According to a dielectric-dependent hybrid + spin-orbit coupling, β-(InₓGa₁₋ₓ)₂O₃ (x = 0.125)/β-AlGaO₃ grown on β-Al₀.₅In₀.₂₅Ga₁.₂₅O₃(010) has a conduction band offset of β-AlGaO₃ with respect to β-In₀.₂₅Ga₁.₇₅O₃ of 1.27 eV, a calculated bandgap of β-In₀.₂₅Ga₁.₇₅O₃ of 4.82 eV and a calculated bandgap of β-AlGaO₃ of 6.06 eV. At the DFT (r2SCAN) level, Os on InGaAs2(001) shows a γ_int of 1.83 J m⁻².